Calculated properties

Q: What does LDA (VWN) give for cubic tungsten(IV) sulfide in #205 (remark: doubtful: it includes the strain energy of another functional's geometry)?
A: The energy relative to the 2H phase is 652.3 meV/atom.

Task: estimate the PET-OMAD-S (machine-learned potential) result for cubic tantalum disulphide in #205 (remark: doubtful: it includes the strain energy of another functional's geometry).
Answer: energy relative to the 2H phase 448.2 meV/atom